DFT results

Calculations on gaseous Ge(NMe2) (name: (dimethylamido)germanium) with binary-encounter-Bethe (BEB) theory on Hartree-Fock orbitals with an ωB97M-V threshold (remark: not checked against measurements) yield a total electron-impact ionization cross section at 50 eV of 11.5 Å², a total electron-impact ionization cross section at 70 eV of 11.7 Å², a total electron-impact ionization cross section at 100 eV of 11.1 Å², a total electron-impact ionization cross section at 200 eV of 8.53 Å², a total electron-impact ionization cross section at 500 eV of 4.88 Å² and a total electron-impact ionization cross section at 1000 eV of 2.93 Å².